crystal  space group  theory  remark  formation energy [eV/atom]
Li2TlAsS4  I-42m  HSE  -  -0.7
Al2GaBAs4  Pmm2  r²SCAN  -  -0.3
LiZrNO  Pmmn  RPA@r²SCAN  -  -2.2
RhAgCu2  Fm-3m  r²SCAN  -  0.1
Mn3Ga  Fm-3m  r²SCAN-L  -  -0.1
ordered PdIn0.5Al0.5  P4/mmm  HSE  doubtful: it includes the strain energy of another functional's geometry  -0.9
SrAgGa3  I4mm  optB88-vdW  doubtful: it includes the strain energy of another functional's geometry  -0.4
lead indium tantalate  P4/mmm  MACE-MPA-0 (machine-learned potential)  -  -1.9
HgSnAs2  I-42d  PET-OMAD-S (machine-learned potential)  -  0.0
Zn5Al2S8  I-4m2  r²SCAN  -  -1.1
Y2Ga2Se  R-3m  GGA-PBEsol  -  -1.2
K2TaNbO6  Imm2  HSE  -  -2.7